Simulation summary

Within PBEsol+DMFT, C2 Cr1 La1 (Amm2) (under 2 GPa pressure) is found to have a calculated band gap of 0.00 eV.
Sr2SnS3 (C2/c) was studied in GW (G₀W₀@HSE06), where its calculated band gap equals 3.02 eV.
Within GFN1-xTB (tight binding), brookite TiO2 (Pbca) is found to have a calculated band gap of 2.06 eV. In experiments on it, the band gap is 3.0 eV (brookite).
Ga2 Mg1 Te4 (Ama2) was studied in DFT-LDA, where its calculated band gap equals 0.18 eV.
Within HSEsol, Rb2 S4 Sn2 Sr1 (C2/m) is found to have a calculated band gap of 1.28 eV.
Within GGA-PBEsol, Al1 In5 P5 Sb1 (P3m1) (-1% axial strain in the [1-100] direction) is found to have a calculated band gap of 0.00 eV.
Within GGA-PBEsol, Li1 Rh1 Sn1 Zr1 (F-43m) is found to have a calculated band gap of 1.36 eV.
Nb1 Sb1 Ti1 (I4mm) was studied in r2SCAN meta-GGA, where its calculated band gap equals 0.00 eV.
In2 O3 (Cmc2_1) (biaxial ε_∥ = -1.5%, (001) plane) was studied in evGW0@r2SCAN, where its calculated band gap equals 2.98 eV. Experiment gives unstrained In2 O3 (bixbyite, Ia-3) a band gap of 2.9 eV.
Ag1 Li1 Pb2 S3 (Cm) was studied in HSE06 hybrid DFT, where its calculated band gap equals 1.36 eV.
Within HSE06 hybrid DFT, B6 Ca1 Cr1 V1 (Imm2) (biaxial ε_∥ = +0.8%, (001) plane) is found to have a calculated band gap of 0.00 eV.
Ce1 Pt1 (R-3m) was studied in GGA-PBEsol, where its calculated band gap equals 0.00 eV. Experimentally, Ce1 Pt1 (CrB type, Cmcm) has a band gap of 0 eV (a metal, no gap).
Within HSE06 hybrid DFT, V5Se2S2 (C2/m) (+2.4% biaxial strain in the (001) plane) is found to have a calculated band gap of 0.00 eV.
Within HSE06 hybrid DFT, Ge1 Pu1 (Pnma) (biaxial ε_∥ = +1.5%, (100) plane) is found to have a calculated band gap of 0.00 eV.
Hf4Pt3Co (Pm) was studied in HSE06 hybrid DFT, where its calculated band gap equals 0.00 eV.
Within HSE12, Ag4 Au1 Hf1 (F-43m) is found to have a calculated band gap of 0.00 eV.